Computed values

compound	space group	case	functional	remark	result
monoclinic Sn2Mo2S7Te	Cm, no. 8	-	DFT (r2SCAN)	-	density of states within about 0.4 eV of the Fermi energy 0.379 states/eV per atom
tetragonal strontium hafnate	-	Co_Hf, substituted fraction x = 1/6	PBEsol+SOC	-	cell spin magnetic moment 1 Bohr magnetons; largest local spin magnetic moment μ_spin 0.743 Bohr magnetons; largest orbital moment magnitude on any atom 0.234 Bohr magnetons
tetragonal Y2Pd2Ga	P4/mbm, no. 127	-	hybrid DFT (HSE06)	-	calculated bandgap energy 0.00 eV
orthorhombic La2ScPt4Al3	C222, no. 21	Sn_Al (4-fold site), substituted fraction x = 1/9	DFT (r2SCAN)	-	density of states within about 0.4 eV of the Fermi energy 0.669 states/eV per atom
orthorhombic ordered ScSe0.75S0.25	Cmmm, no. 65	-	hybrid DFT (HSE06)	-	density of states within about 0.4 eV of the Fermi energy 0.384 states/eV per atom
hexagonal BaAlGe	P6_3/mmc, no. 194	La_Ba (site 1 of 2), substituted fraction x = 1/16	HISS	-	density of states within about 0.4 eV of the Fermi energy 0.367 states/eV per atom
orthorhombic MgNi6As2P2	Amm2, no. 38	-	MACE-MPA-0 (machine-learned potential)	-	B_0 142 GPa
Hf6C3N2O	P-1	neutral N vacancy, 36-atom cell	BEEF-vdW	-	density of states within about 0.4 eV of the Fermi energy 0.253 states/eV per atom
Hf3Zr2CN4	C2/m	W substituting for Zr, 1 in 6	hybrid DFT (HSE06)	-	density of states within about 0.4 eV of the Fermi energy 0.261 states/eV per atom
monoclinic RbAgHgSe2(0 1 0)	C2/m, no. 12	film thickness 8.8 Å	DFT (LDA)	-	electron affinity χ 3.03 eV
tetragonal SrMg2H6	P4/mmm, no. 123	neutral V_H (site 3 of 3), periodic cell with 72 atoms	DFT (r2SCAN)	-	average outward breathing displacement of the defect's nearest neighbours -0.005 Å; largest displacement magnitude among host-lattice atoms 0.085 Å
Te2Se	-	neutral V_Te (3-fold site) in a sheet, periodic cell with 48 atoms	hybrid DFT (HSE06)	doubtful: the cells may differ in a second way, such as a distortion that only some of them made, so their differences needn't come from the stated change	calculated widest DOS gap near the Fermi level E_F 1.313 eV; calculated energy gap between occupied and unoccupied states 1.313 eV